DFT results

MoNa2O8PY in Ibca
functional: r²SCAN
mean atomic volume: 14 A^3/atom